According to rev-vdW-DF2, the ordered In0.5Al0.5Bi (110) surface [I-42d, no. 122] (9.3 Å film) has an ionization potential of 4.4 eV.

At the r²SCAN level, MgNiIn [Pnma, no. 62] shows a calculated band gap of 0.0 eV.

According to r2SCAN+rVV10, Si-site Sb (Sb_Si) in Fe2Si [P-3m1, no. 164] (8.33% Sb) (remark: doubtful: the run may have ended in a false, metastable or unconverged electronic or spin state) has a density of states within about 0.4 eV of the Fermi level of 0.735 states/eV per atom, a spin polarisation near the Fermi level of -26.64 %, a net spin moment of the cell of 42.27 μB and a largest spin moment on one atom of 2.732 μB.

At the WC level, Ta3Si2 [P4/mbm, no. 127] (remark: doubtful: it includes the strain energy of another functional's geometry) shows a formation energy of -0.6 eV per atom.

According to optB88-vdW, a neutral Sn self-interstitial (Sn_i) in SnGe13 [P1, no. 1] (28-atom cell) (remark: doubtful: a label or description may not fit the structure that was computed) has a density of states within about 0.4 eV of the Fermi level of 0.153 states/eV per atom.

At the r²SCAN level, a neutral Lu monovacancy (V_Lu) in LuTaO4 [P2_1/c, no. 14] (48-atom cell) shows a net spin moment of the cell of 3 μB and a largest spin moment on one atom of 0.752 μB.

According to PBEsol, the (100) surface of Ir4Ni [I4/m] (11.9 Å film) has a density of states within about 0.2 eV of the Fermi level of 1.257 states/eV per atom.

At the r2SCAN+SOC level, Ge-site As (As_Ge) in a sheet of GeSbTe3 (25% As) shows a work function of 4.9 eV.

According to PBEsol, S-site Cl (Cl_S) in a sheet of Cu2VS4 (1 in 16) has a work function of 5.9 eV.

According to PBEsol, a neutral Al monovacancy (V_Al) in BaAlBO3F2 [P6_3/m, no. 176] (48-atom cell) has a net spin moment of the cell of 3 μB and a largest spin moment on one atom of 0.473 μB.

At the r2SCAN+rVV10 level, the FeBi2F8 (010) surface [C2/m, no. 12] (7.3 Å film) shows a largest spin moment on one atom of 3.537 μB.

At the PBEsol level, the MgPb4S2Se3 (11-20) surface [R3m, no. 160] (4.2 Å film) (remark: doubtful: the cells may differ in a second way, such as a distortion that only some of them made, so their differences needn't come from the stated change) shows a surface energy of 0.3 J/m².

At the HSE06 level, the MgBiS2Br (100) surface [C2/m, no. 12] (6.3 Å film) shows a calculated smallest direct gap of 2.117 eV.

According to HSE06, the Sr2ScBiO6 (010) surface [P2_1/c, no. 14] (5.8 Å film) has an electron affinity of 3.0 eV.

At the HISS level, Rh-site Fe (Fe_Rh) in ScRhPtSn [I-4m2, no. 119] (1 in 8) shows a density of states within about 0.4 eV of the Fermi level of 0.215 states/eV per atom.

At the HSE06 level, a neutral Ge monovacancy (V_Ge) (5-fold site) in La2Au4AgGe3 [P-4m2, no. 115] (30-atom cell, from the pure elements) (remark: doubtful: it includes the strain energy of another functional's geometry) shows a formation energy of 0.6 eV.